## adsorbed Si(CH$_{3}$)$_{2}$(OC(CF$_{3}$)(CHC(CF$_{3}$)(O))) on iridium (111)
rev-vdW-DF2 results
shortest bond from adsorbate Si to surface Ir: 2.40 Å
shortest bond from adsorbate C to surface Ir: 2.15 Å
shortest bond from adsorbate O to surface Ir: 2.03 Å
longest C-Si bond length within the adsorbate: 1.88 Å
Si-O bond length within the adsorbate: 1.70 Å
longest O-C bond length within the adsorbate: 1.38 Å